Simulation summary

Q: What does r²SCAN give for a neutral C vacancy in Sc3C2Sb [P63/mmc] (36-atom cell)?
A: The average outward breathing displacement of the defect's nearest neighbours is 0.133 Å and the largest displacement magnitude among host-lattice atoms is 0.154 Å.